{"formula": "ZrSSe", "case": "two-dimensional crystal, biaxially strained in plane by -0.8%", "xc": "vdW-DF-C09", "remark": "doubtful", "ionization potential [eV]": 5.7}
{"formula": "InS", "case": "sheet, +1.6% uniaxial strain in its plane, at right angles to a shortest lattice vector, other dimensions held", "xc": "HSE06", "ionization potential [eV]": 6.8}
{"formula": "SbInSeTe2", "case": "two-dimensional crystal", "xc": "HSEsol", "remark": "doubtful", "ionization potential [eV]": 5.4}
{"formula": "BiSbSeTe2", "case": "two-dimensional crystal", "xc": "LDA", "remark": "doubtful", "ionization potential [eV]": 5.4}
{"formula": "indium sulfide In2S3", "case": "two-dimensional crystal", "xc": "LDA", "ionization potential [eV]": 6.9}
{"formula": "Mo3S5Te", "case": "two-dimensional crystal", "xc": "HSE06@PBE", "remark": "doubtful", "ionization potential [eV]": 5.8}
{"formula": "ScCl3", "case": "sheet, on the lattice of FeCl3", "xc": "r²SCAN", "ionization potential [eV]": 8.4}
{"formula": "SnO", "case": "sheet", "xc": "r²SCAN", "ionization potential [eV]": 5.8}
{"formula": "SnSb2Te4", "case": "two-dimensional crystal, uniaxially strained in-plane by +6%, normal to a shortest lattice vector", "xc": "PBE0@PBE", "ionization potential [eV]": 5.3}
{"formula": "Hf2TeSeS2", "case": "two-dimensional crystal", "xc": "LDA", "remark": "doubtful", "ionization potential [eV]": 5.7}
{"formula": "HfTiS4", "case": "sheet, +2% biaxial strain in its plane", "xc": "PBEsol", "ionization potential [eV]": 6.3}
{"formula": "MoTe4Br", "case": "two-dimensional crystal, +2% in-plane uniaxial strain perpendicular to the shortest lattice vector, other dimensions fixed", "xc": "HSE06@PBE", "ionization potential [eV]": 5.3}